The reaction N-H* + SiCl4 → N-SiCl3* + HCl (first ligand exchange) on (101)-oriented alpha-cristobalite SiO2 with a surface concentration of 4.9 NH2/nm2 (calculated in a cell of 1.63 square nanometers) was studied in transition-state theory on rev-vdW-DF2//r2SCAN+rVV10 (remark: r2SCAN+rVV10 missed its lab check on barriers; the surface is metastable, as it has a lower form), where its log10 of the number of barrier crossings per second per free site from the gas at 1 Torr and 100 °C equals 1.5, its log10 of the number of barrier crossings per second per free site from the gas at 1 Torr and 200 °C equals 1.3, its log10 of the number of barrier crossings per second per free site from the gas at 1 Torr and 300 °C equals 1.2, its log10 of the number of barrier crossings per second per free site from the gas at 1 Torr and 400 °C equals 1.2, its common logarithm of the rate coefficient in s⁻¹ for reaction from the adsorbed state at T = 100 °C equals 9.5 and its common logarithm of the rate coefficient in s⁻¹ for reaction from the adsorbed state at T = 200 °C equals 10.2.

The reaction N-SiCl3* + H → N-SiCl2* + HCl (ligand's removal by a hydrogen atom; following N-H* + SiCl4 → N-SiCl3* + HCl; the grafted Si is bonded to one NH of the surface) on β-Si3N4(0001) bearing 6.0 NH2 groups and 6.0 NH groups per nm² (cell cross-section 1.50 nm² parallel to the surface) was studied in transition-state theory on r2SCAN+rVV10 (remark: not checked against measurements; a lower path may exist), where its log10 of the number of barrier crossings per second per free site from the gas at 1 Torr, 100 °C equals -1.6, its log10 of the number of barrier crossings per second per free site from the gas at 1 Torr, 200 °C equals -0.1, its log10 of the number of barrier crossings per second per free site from the gas at 1 Torr, 300 °C equals 0.9 and its log10 of the number of barrier crossings per second per free site from the gas at 1 Torr, 400 °C equals 1.6.

The reaction NH3(g) → NH2* + H* (dissociative adsorption) at two bonded surface atoms (bare Ge and bare Ge) on Ge(110) with H termination away from the reaction site (cell cross-section 1.36 nm² parallel to the surface) was studied in transition-state theory on rev-vdW-DF2//r2SCAN+rVV10 (remark: r2SCAN+rVV10 missed its lab check on barriers), where its log10 of the number of barrier crossings per second per free site from the gas at 1 Torr, 300 °C equals -2.4, its log10 of the number of barrier crossings per second per free site from the gas at 1 Torr, 400 °C equals -1.8, its log10 of the number of barrier crossings per second per free site from the gas at 1 Torr, 500 °C equals -1.3, its log10 of the rate coefficient in s⁻¹ for crossing the barrier out of the adsorbed state at 300 °C equals 0.2, its log10 of the rate coefficient in s⁻¹ for crossing the barrier out of the adsorbed state at 400 °C equals 2.1 and its log10 of the rate coefficient in s⁻¹ for crossing the barrier out of the adsorbed state at 500 °C equals 3.5.

Within transition-state theory on RPBE//r2SCAN+rVV10, the reaction GeH4(g) → GeH3* + H* (dissociative adsorption) at the two atoms of one dimer (bare Si and bare Si) on clean Si(001)-2×1, with one Ge atom in the nearest like top site that isn't bonded to the site (2.36 nm² cell) (remark: r2SCAN+rVV10 missed its lab check on barriers) is found to have a log10 of the number of barrier crossings per second per free site from the gas at 1 Torr, 400 °C of -0.1, a log10 of the number of barrier crossings per second per free site from the gas at 1 Torr, 600 °C of 0.6, a log10 of the number of barrier crossings per second per free site from the gas at 1 Torr, 800 °C of 1.1 and a log10 of the number of barrier crossings per second per free site from the gas at 1 Torr, 1000 °C of 1.5.

The reaction O-H* + SiH2Cl2 → O-SiH2Cl* + HCl (first ligand exchange) on hydroxylated (0001) surface of α-Al2O3 with a bridging OH density of 15.3 nm⁻² (cell cross-section 1.37 nm² parallel to the surface) was studied in transition-state theory on rev-vdW-DF2//r2SCAN+rVV10 (remark: r2SCAN+rVV10 missed its lab check on barriers; the products lie above the transition state), where its log10 of the number of barrier crossings per second per free site from the gas at 1 Torr, 100 °C equals 4.0, its log10 of the number of barrier crossings per second per free site from the gas at 1 Torr, 200 °C equals 3.2, its log10 of the number of barrier crossings per second per free site from the gas at 1 Torr, 300 °C equals 2.7, its log10 of the number of barrier crossings per second per free site from the gas at 1 Torr, 400 °C equals 2.4, its log10 of the rate coefficient in s⁻¹ for crossing the barrier out of the adsorbed state at 100 °C equals 9.7 and its log10 of the rate coefficient in s⁻¹ for crossing the barrier out of the adsorbed state at 200 °C equals 10.2.

Within transition-state theory on rev-vdW-DF2//r2SCAN+rVV10, the ligand transfer F* + SOCl2 → Cl* + SOFCl, which hands Cl to a top Hf atom (originally bonded to 5 F and 3 O) on surface-fluorinated monoclinic HfO2(-111) (F coverage: 18.3 atoms/nm²) (simulation cell with a 1.31 nm² cross-section parallel to the surface) (remark: r2SCAN+rVV10 missed its lab check on barriers; a higher saddle may lie on the way; other bonds change too; the barrier may be largely the molecule's release from another site; the products lie above the transition state; the starting site has a lower form; the surface is metastable, as it has a lower form) is found to have a common logarithm of the reaction frequency per free site in s⁻¹ at 150 °C, gas supplied at 1 Torr of -2.9, a common logarithm of the reaction frequency per free site in s⁻¹ at 250 °C, gas supplied at 1 Torr of -2.2, a common logarithm of the reaction frequency per free site in s⁻¹ at 350 °C, gas supplied at 1 Torr of -1.7, a log10 of the unimolecular rate constant in s⁻¹ at 150 °C, adsorbed state to transition state of 4.6, a log10 of the unimolecular rate constant in s⁻¹ at 250 °C, adsorbed state to transition state of 6.2 and a log10 of the unimolecular rate constant in s⁻¹ at 350 °C, adsorbed state to transition state of 7.3.

The reaction Ge2H6(g) + H* → GeH3* + GeH4(g) (exchange with a surface group; the two bonds swap partners) at a surface Si atom on Si(001)-(2×1)-H surface, one P atom located just below the surface reaction site (cell cross-section 2.36 nm² parallel to the surface) was studied in transition-state theory on r2SCAN+rVV10 (remark: not checked against measurements; a lower path may exist; its electronic state is in doubt), where its log10 of the number of barrier crossings per second per free site from the gas at 1 Torr, 400 °C equals -9.6, its log10 of the number of barrier crossings per second per free site from the gas at 1 Torr, 600 °C equals -6.6, its log10 of the number of barrier crossings per second per free site from the gas at 1 Torr, 800 °C equals -4.7, its log10 of the number of barrier crossings per second per free site from the gas at 1 Torr, 1000 °C equals -3.3, its log10 of the rate coefficient in s⁻¹ for crossing the barrier out of the adsorbed state at 400 °C equals -0.8 and its log10 of the rate coefficient in s⁻¹ for crossing the barrier out of the adsorbed state at 600 °C equals 2.6.

Within transition-state theory on rev-vdW-DF2//r2SCAN+rVV10, the etch step (*Si)3SiF + NH3(g) → (*Si)3Si(NH2) + HF(g) (NH3 replacing F) on Si(111), with one F on each top Si atom (1.15 nm² cell) (remark: r2SCAN+rVV10 missed its lab check on barriers; the products lie above the transition state) is found to have a decadic logarithm of the barrier-crossing frequency per vacant site in s⁻¹ from the gas at 1 Torr and 25 °C of -0.2, a decadic logarithm of the barrier-crossing frequency per vacant site in s⁻¹ from the gas at 1 Torr and 250 °C of 0.5, a decadic logarithm of the barrier-crossing frequency per vacant site in s⁻¹ from the gas at 1 Torr and 600 °C of 1.0, a common logarithm of the rate coefficient in s⁻¹ for crossing the barrier from the adsorbed state at 25 °C of 5.7, a common logarithm of the rate coefficient in s⁻¹ for crossing the barrier from the adsorbed state at 250 °C of 8.5 and a common logarithm of the rate coefficient in s⁻¹ for crossing the barrier from the adsorbed state at 600 °C of 10.1.